| Crystal | Symmetry | Case | Functional | Remark | Result | measured |
|---|---|---|---|---|---|---|
| trigonal C₃Si₂Ta | P3m1 | (112̄0)-oriented surface, 8.5 Å thin film | DFT-LDA | - | electron work function 4.59 eV | - |
| monoclinic Ca₂O₈Ti₃ | C2/m | (110)-oriented surface, 10.4 Å thin film | rigid-ion Morse (force field) | - | γ_surf 1.25 J/m² | - |
| tetragonal Bi₂O₆W | P4₂/mnm | neutral Bi_{W} defect, 36-atom supercell, elemental reference states | DFT (PBEsol) | - | energy of formation 6.01 eV | - |
| rhombohedral Fe₆Ge₄Zr | R3̄m | (0001)-oriented surface, 6.6 Å thin film | DFT (PBEsol) | not the ground state | γ_surf 1.75 J/m² | - |
| tetragonal CaNi₄Sn₂ | I4/mcm | Fe_{Ni} defect, sublattice concentration 1/16 | HSE03 | - | DOS within ~0.4 eV of EF 0.431 states/eV per atom; electron spin polarization in an energy window around EF -4.80 %; maximum site-projected spin moment 3.274 μ_B | - |
| trigonal Hf₂S₄TaTe₂ | P3m1 | - | rVV10 | - | DOS within ~0.4 eV of EF 0.385 states/eV per atom | - |
| rhombohedral AcCuF₆ | R3̄m | (112̄0)-oriented surface, 7.1 Å thin film | vdW-DF2 | - | E_vac − E_CBM 8.16 eV | - |
| orthorhombic Al₂GaPSb₂ | Imm2 | (100)-oriented surface, 6.3 Å thin film | r²SCAN+SOC | doubtful: it includes the strain energy of another functional's geometry | γ_surf 0.69 J/m² | - |
| cubic F₆FrMnRb | F4̄3m | neutral Rb_{Fr} defect, supercell size: 36 atoms | r2SCAN meta-GGA | - | average outward displacement of the defect's nearest neighbors -0.099 angstrom; largest displacement magnitude among host-lattice atoms 0.109 angstrom | - |
| trigonal Ba₃O₉Sc₂Ta | P3̄m1 | neutral Vac_{Ba} defect (site 2 of 2), supercell size: 30 atoms | r²SCAN+SOC | - | DOS within ~0.4 eV of EF 0.727 states/eV per atom | - |
| rhombohedral ordered PbZr₀.₅Ti₀.₅O₃ | R3m | Ta_{Ti} defect, sublattice concentration 1/4 | PET-MAD-S 1.6+D3(BJ) (machine-learned potential) | - | substitutional energy 0.50 eV | - |
| trigonal AuBiIn | P3m1 | (112̄0)-oriented surface, 9.4 Å thin film | DFT (PBEsol) | - | electron work function 4.25 eV | - |
| trigonal Co₂Ni₅Pd₇ | P3m1 | Mn_{Ni} defect (site 4 of 5), 20% Mn-doped | r2SCAN meta-GGA | - | DOS within ~0.4 eV of EF 0.981 states/eV per atom; electron spin polarization in an energy window around EF -62.55 %; net magnetic moment of the simulation cell (spin only) 13.39 μ_B; maximum site-projected spin moment 3.893 μ_B | - |
| CsK3Au4 | Im-3m | - | DFT (PBEsol) | - | bulk elastic modulus 17 GPa | - |
| trigonal CeCl₆Cs₂ | P3̄m1 | - | r2SCAN meta-GGA | - | calculated lowest direct band-gap energy E_dir 1.870 eV | - |
| hexagonal CsH | P6₃/mmc | - | HSE06 hybrid DFT | - | calculated Eg 3.09 eV | CsH (Fm-3m): band gap = 4.4 eV (at zero pressure) |